Q: What does r2SCAN give for Y6Cu6In2Ge (space group C2/m)?
A: The density is 6.484 g/cm3, the average distance from each atom to its closest neighbor is 2.692 Å, the lattice parameter a is 8.389 Å, the unit-cell parameter b is 13.68 Å, the c-axis lattice parameter is 5.529 Å and the lattice angle β of the conventional cell is 100.7 deg.

Task: estimate the r2SCAN result for Al4GaNP4 (space group Imm2).
Answer: density 2.876 g/cm3, average distance from each atom to its closest neighbor 2.187 Å, lattice parameter a 3.738 Å, unit-cell parameter b 18.76 Å, c-axis lattice parameter 5.196 Å and nearest-neighbor distance averaged over Ga atoms 2.174 Å

Task: estimate the r2SCAN result for SrLa2Ir6Si6 (space group Fmmm).
Answer: density 10.56 g/cm3, average distance from each atom to its closest neighbor 2.571 Å, lattice parameter a 5.847 Å, unit-cell parameter b 10.35 Å, c-axis lattice parameter 17.54 Å and avg. distance from Sr to its 16 NNs 3.266 Å

Q: What does r2SCAN give for ordered Al0.25Ga0.75SbO4 (space group C2)?
A: The density is 6.468 g/cm3, the average distance from each atom to its closest neighbor is 1.948 Å, the lattice parameter a is 9.078 Å, the unit-cell parameter b is 11.14 Å, the c-axis lattice parameter is 6.717 Å and the lattice angle β of the conventional cell is 132.3 deg.

Task: estimate the r2SCAN result for La4Y4BiSb3 (space group I4mm).
Answer: density 6.471 g/cm3, average distance from each atom to its closest neighbor 3.311 Å, lattice parameter a 6.551 Å, c-axis lattice parameter 17.76 Å, avg. distance from Bi to its 9 NNs 3.356 Å and avg. distance from Sb to its 9 NNs 3.337 Å

Q: What does r2SCAN give for PdPtOCl2 (space group C2/c)?
A: The density is 6.312 g/cm3, the average distance from each atom to its closest neighbor is 2.144 Å, the lattice parameter a is 9.095 Å, the unit-cell parameter b is 9.145 Å, the c-axis lattice parameter is 6.641 Å and the lattice angle β of the conventional cell is 132.3 deg.

Q: What does r2SCAN give for ordered Sc2Si1.5Ge0.5O7 (space group P1)?
A: The density is 3.621 g/cm3, the average distance from each atom to its closest neighbor is 1.728 Å, the lattice parameter a is 4.749 Å, the unit-cell parameter b is 5.320 Å, the c-axis lattice parameter is 10.25 Å and the avg. distance from Si to its 4 NNs is 1.629 Å.

Task: estimate the r2SCAN result for FeRu3CoNi2 (space group Amm2) (remark: doubtful).
Answer: density 10.43 g/cm3, average distance from each atom to its closest neighbor 2.538 Å, lattice parameter a 3.659 Å, unit-cell parameter b 3.679 Å, c-axis lattice parameter 25.33 Å and avg. distance from Fe to its 8 NNs 2.586 Å

Q: What does PBEsol give for ordered Nb2Te0.5S2.5 (space group Cm)?
A: The density is 6.004 g/cm3, the average distance from each atom to its closest neighbor is 2.489 Å, the lattice parameter a is 13.46 Å, the unit-cell parameter b is 3.427 Å, the c-axis lattice parameter is 9.690 Å and the lattice angle β of the conventional cell is 125.3 deg.

Q: What does r2SCAN give for PdCu2Au2 (space group C2/m)?
A: The density is 14.14 g/cm3, the average distance from each atom to its closest neighbor is 2.660 Å, the lattice parameter a is 8.485 Å, the unit-cell parameter b is 3.947 Å, the c-axis lattice parameter is 5.921 Å and the lattice angle β of the conventional cell is 132.0 deg.

Task: estimate the PBEsol result for ordered ZnSe0.25Te0.25S0.5 (space group Cm).
Answer: density 5.003 g/cm3, average distance from each atom to its closest neighbor 2.381 Å, lattice parameter a 14.69 Å, unit-cell parameter b 3.968 Å, c-axis lattice parameter 6.847 Å and lattice angle β of the conventional cell 117.7 deg

Q: What does HSE06 give for Sr3ZnTaNbO9 (space group P3m1)?
A: The density is 6.372 g/cm3, the average distance from each atom to its closest neighbor is 2.124 Å, the lattice parameter a is 5.672 Å, the c-axis lattice parameter is 6.979 Å, the avg. distance from Ta to its 6 NNs is 1.978 Å and the avg. distance from Nb to its 6 NNs is 1.977 Å.

Q: What does r2SCAN give for ordered Hf1.5Ti1.5Ni2Zn (space group I4/mmm)?
A: The density is 9.508 g/cm3, the average distance from each atom to its closest neighbor is 2.678 Å, the lattice parameter a is 4.380 Å, the c-axis lattice parameter is 19.02 Å, the avg. distance from Ti to its 14 NNs is 2.883 Å and the avg. distance from Hf to its 14 NNs is 2.883 Å.

Q: What does r2SCAN give for Pb3GeSn8S8Te2Se2 (space group Cm)?
A: The density is 5.542 g/cm3, the average distance from each atom to its closest neighbor is 2.691 Å, the lattice parameter a is 6.242 Å, the unit-cell parameter b is 18.09 Å, the c-axis lattice parameter is 12.27 Å and the lattice angle β of the conventional cell is 90.67 deg.

Task: estimate the HSE06 result for CsK2HSe2O8 (space group Cm).
Answer: density 3.281 g/cm3, average distance from each atom to its closest neighbor 1.802 Å, lattice parameter a 11.04 Å, unit-cell parameter b 6.006 Å, c-axis lattice parameter 8.507 Å and lattice angle β of the conventional cell 116.6 deg

Task: estimate the r2SCAN result for LuY2Fe6Co3 (space group R-3m).
Answer: density 7.852 g/cm3, average distance from each atom to its closest neighbor 2.567 Å, lattice parameter a 5.119 Å, c-axis lattice parameter 24.17 Å, avg. distance from Fe to its 6 NNs 2.517 Å and avg. distance from Co to its 6 NNs 2.478 Å

Q: What does r2SCAN give for Sr3Pd3GaSn2 (space group Amm2)?
A: The density is 6.893 g/cm3, the average distance from each atom to its closest neighbor is 2.927 Å, the lattice parameter a is 4.376 Å, the unit-cell parameter b is 13.16 Å, the c-axis lattice parameter is 7.442 Å and the avg. distance from Ga to its 6 NNs is 2.929 Å.

Q: What does rev-vdW-DF2 give for Sn4ZrGeS12 (space group C2/m)?
A: The density is 4.214 g/cm3, the average distance from each atom to its closest neighbor is 2.555 Å, the lattice parameter a is 35.40 Å, the unit-cell parameter b is 3.635 Å, the c-axis lattice parameter is 6.361 Å and the lattice angle β of the conventional cell is 99.77 deg.

Task: estimate the r2SCAN result for WTa4Nb2 (space group Cm).
Answer: density 14.65 g/cm3, average distance from each atom to its closest neighbor 2.805 Å, lattice parameter a 18.82 Å, unit-cell parameter b 4.627 Å, c-axis lattice parameter 2.862 Å and lattice angle β of the conventional cell 96.02 deg

Task: estimate the r2SCAN result for Cu2ZnIn2Se4S (space group Cm).
Answer: density 5.438 g/cm3, average distance from each atom to its closest neighbor 2.410 Å, lattice parameter a 21.08 Å, unit-cell parameter b 4.060 Å, c-axis lattice parameter 5.706 Å and lattice angle β of the conventional cell 105.7 deg

Q: What does r2SCAN give for ordered Al0.5Ga1.5S3 (space group Cm)?
A: The density is 2.931 g/cm3, the average distance from each atom to its closest neighbor is 2.244 Å, the lattice parameter a is 12.56 Å, the unit-cell parameter b is 6.778 Å, the c-axis lattice parameter is 6.748 Å and the lattice angle β of the conventional cell is 122.3 deg.

Task: estimate the r2SCAN result for Ti6TlSnC2 (space group Fm-3m).
Answer: density 6.941 g/cm3, average distance from each atom to its closest neighbor 2.292 Å, lattice parameter a 8.467 Å, avg. distance from Sn to its 12 NNs 2.993 Å and avg. distance from Tl to its 12 NNs 2.993 Å

Q: What does r2SCAN give for Ba2C2Cl (space group C2/c)?
A: The density is 4.191 g/cm3, the average distance from each atom to its closest neighbor is 2.267 Å, the lattice parameter a is 15.43 Å, the unit-cell parameter b is 4.580 Å, the c-axis lattice parameter is 7.672 Å and the lattice angle β of the conventional cell is 102.4 deg.

Task: estimate the r2SCAN result for Al3SbAs2 (space group Cmcm).
Answer: density 4.913 g/cm3, average distance from each atom to its closest neighbor 2.619 Å, lattice parameter a 11.69 Å, unit-cell parameter b 6.729 Å, c-axis lattice parameter 6.059 Å and avg. distance from As to its 6 NNs 2.657 Å

Task: estimate the HSE06 result for Sr6Se2Te3S (space group Cm).
Answer: density 4.541 g/cm3, average distance from each atom to its closest neighbor 3.170 Å, lattice parameter a 23.69 Å, unit-cell parameter b 4.550 Å, c-axis lattice parameter 7.906 Å and lattice angle β of the conventional cell 109.4 deg

Task: estimate the PBEsol result for Sc2AlInN4 (space group Pm).
Answer: density 4.440 g/cm3, average distance from each atom to its closest neighbor 1.999 Å, lattice parameter a 5.269 Å, unit-cell parameter b 3.410 Å, c-axis lattice parameter 5.989 Å and lattice angle β of the conventional cell 90.14 deg

Q: What does r2SCAN give for ScAl3Te6 (space group R3)?
A: The density is 5.261 g/cm3, the average distance from each atom to its closest neighbor is 2.810 Å, the lattice parameter a is 7.052 Å, the c-axis lattice parameter is 19.61 Å, the avg. distance from Sc to its 6 NNs is 2.932 Å and the avg. distance from Al to its 6 NNs is 2.817 Å.

Q: What does r²SCAN+D3(BJ) give for Hf2TiSnTe8 (space group P2/m)?
A: The density is 6.975 g/cm3, the average distance from each atom to its closest neighbor is 2.843 Å, the lattice parameter a is 9.648 Å, the unit-cell parameter b is 3.924 Å, the c-axis lattice parameter is 9.717 Å and the lattice angle β of the conventional cell is 92.00 deg.

Q: What does HSE06+D3 give for LaBiO2IBr (space group Imm2)?
A: The density is 6.631 g/cm3, the average distance from each atom to its closest neighbor is 2.668 Å, the lattice parameter a is 5.669 Å, the unit-cell parameter b is 5.677 Å, the c-axis lattice parameter is 18.26 Å and the avg. distance from I to its 17 NNs is 3.855 Å.

Task: estimate the r2SCAN result for Cu2MoWO7 (space group P-1).
Answer: density 6.443 g/cm3, average distance from each atom to its closest neighbor 1.821 Å, lattice parameter a 6.055 Å, unit-cell parameter b 7.090 Å, c-axis lattice parameter 7.210 Å and avg. distance from Mo to its 4 NNs 1.866 Å

Q: What does r2SCAN give for Hf3Ni2Ge4 (space group C2/m)?
A: The density is 10.84 g/cm3, the average distance from each atom to its closest neighbor is 2.455 Å, the lattice parameter a is 10.02 Å, the unit-cell parameter b is 3.983 Å, the c-axis lattice parameter is 7.670 Å and the lattice angle β of the conventional cell is 109.1 deg.

Q: What does HSE06 give for LaScV2O8 (space group I-4m2)?
A: The density is 4.264 g/cm3, the average distance from each atom to its closest neighbor is 1.806 Å, the lattice parameter a is 7.162 Å, the c-axis lattice parameter is 6.283 Å, the avg. distance from La to its 8 NNs is 2.445 Å and the avg. distance from Sc to its 8 NNs is 2.316 Å.